First-principles data

## Mo4S5Se3 (P3m1), +2% (0001) biaxial strain, out-of-plane dimension fixed
r²SCAN+D3(BJ) results
elastic strain energy: 12.17 meV per atom
average in-plane normal stress (+ tensile, − compressive): 4.980 GPa

## SnSi3Ge4 (I-42m), applied [001]–[110] shear of +1.2%
GFN1-xTB (tight binding) results
elastic strain energy: 0.459 meV per atom
shear stress τ: 0.505 GPa

## RbKS3 (Cmc21), -1.5% uniaxial strain along [001]
PBEsol results
elastic strain energy: 0.409 meV per atom
uniaxial stress (tension positive): -0.279 GPa

## CuIn2Sn2 (C2/c), under biaxial strain of +1% in the (100) plane
SevenNet-l3i5 (machine-learned potential) results
elastic strain energy: 0.657 meV per atom
average in-plane normal stress (+ tensile, − compressive): 0.430 GPa